SnBi4S7 (space group Cm) (-3% uniaxial strain along [100]) was studied in HSE06, where its calculated smallest direct gap equals 0.899 eV, its energy relative to the unstrained cell equals 3.032 meV/atom and its uniaxial stress, positive in tension equals -1.004 GPa. MgGaAlSe2TeS (space group P1) was studied in evGW@r2SCAN, where its calculated smallest direct gap equals 3.565 eV.